First-principles data

| compound | symmetry | case | functional | remark | result |
|---|---|---|---|---|---|
| wurtzite AlN | - | oxygen–oxygen complex (ON–ON), charge -1, spin 1/2, about C1 symmetry, nucleus: Al with 4 N at 1.85 to 1.90 Å, 5.32 Å from the atom with the most spin | DD-PBE0 on HSE06 geometries | this charge is never the stable one | quadrupole coupling eQVzz/h of ²⁷Al -3.22 MHz; net spin on the atom (in its Voronoi cell) 0.009 electrons |
| α-Al2O3 | R-3c | Ca on Al's site next to Y on Al's site, charge 0, spin 1/2, about C1 symmetry, nucleus: Al with 6 O at 1.81 to 1.98 Å, 1.96 Å from the atom with the most spin | HSE06 | the sign means little, as η is near 1 | quadrupole coupling eQVzz/h of ²⁷Al 3.61 MHz; field-gradient asymmetry η 0.98 |